First-principles data

YTaO4 [I-4m2] by GGA-PBEsol (remark: doubtful: the cell is unstable against strain in DFT) -> stiffness matrix element C11 348.2 GPa, stiffness matrix element C12 95.83 GPa, stiffness matrix element C13 124.1 GPa, stiffness matrix element C33 201.2 GPa, stiffness matrix element C44 -348.2 GPa
Sn6Si5C [P3m1] by PET-MAD-S 1.6 (machine-learned potential) -> stiffness matrix element C11 -429.1 GPa, stiffness matrix element C12 550.8 GPa, stiffness matrix element C13 37.54 GPa, stiffness matrix element C33 132.6 GPa, stiffness matrix element C44 -32.25 GPa
LiNbCl3 [P63/mmc] by GGA-PBEsol -> stiffness matrix element C11 44.12 GPa, stiffness matrix element C12 36.40 GPa, stiffness matrix element C13 12.60 GPa, stiffness matrix element C33 71.46 GPa, stiffness matrix element C44 -0.90 GPa
LiHgSnSb2 [P-4m2] by PET-OMat-S (machine-learned potential) -> stiffness matrix element C11 24.48 GPa, stiffness matrix element C12 49.34 GPa, stiffness matrix element C13 23.68 GPa, stiffness matrix element C33 27.54 GPa, stiffness matrix element C44 7.38 GPa